First-principles data

Task: estimate the r2SCAN result for Ge<sub>9</sub>C (R3m) (-1.6% uniaxial strain along [0001]).
Answer: mean ε<sub>trans</sub> 0.269 %

Task: estimate the MACE-MPA-0 (machine-learned potential) result for SrIrNiZn (R3m).
Answer: formation energy per atom -0.23 eV atom⁻¹

Q: What does HSE06 give for NbN (Pm-3m)?
A: The density of states N(E) averaged over approximately E<sub>F</sub> ± 0.4 eV is 0.592 states/eV per atom.

Task: estimate the r2SCAN result for TlMgScCl<sub>6</sub> (P312) (remark: without LO-TO splitting).
Answer: highest-frequency Γ mode without LO–TO splitting 332 1/cm

Task: estimate the PET-MAD-S 1.6 (machine-learned potential) result for MgTaPt<sub>6</sub> (Cmmm).
Answer: K<sub>0</sub> 194 GPa

Q: What does HSE06 give for MgGaAlSeS<sub>2</sub>Te (P1)?
A: The atomic volume is 25.6 Å³/atom.

Task: estimate the r2SCAN result for TaNbSi<sub>2</sub>C<sub>4</sub> (P3m1) (-3% biaxial strain in the (10-10) plane).
Answer: atomic volume 11.8 Å³/atom

Task: estimate the LDA result for W<sub>2</sub>GaSi<sub>3</sub> (P4mm).
Answer: density of states N(E) averaged over approximately E<sub>F</sub> ± 0.2 eV 0.321 states/eV per atom